Calculated properties

Mg3NiGa3 in C2/m | r²SCAN | Vzz at the Ni nucleus -1.37 ×10²¹ V/m² | electric field gradient asymmetry η at the nickel nucleus 0.08 | abs(CQ) for Ni 5.35 MHz | max. NQR freq. (Ni) 2.68 MHz
C8H10Cl3PTi in P-1, triclinic | r2SCAN+rVV10 | formation energy relative to the convex hull 96 meV atom⁻¹ | cohesive energy Ec 4.63 eV/atom | theoretical density 1.80 g cm⁻³
CoRu5Al6 in Immm, orthorhombic | r²SCAN | calculated band gap Eg 0.00 eV
RbNbOCl4 in C2 | r2SCAN+rVV10 | abs(CQ) for Nb 76.5 MHz | max. NQR freq. (Nb) 12.7 MHz | Vzz at the O nucleus -1.64 ×10²¹ V/m² | electric field gradient asymmetry η at the oxygen nucleus 0.40 | abs(CQ) for O 1.01 MHz | max. NQR freq. (O) 0.295 MHz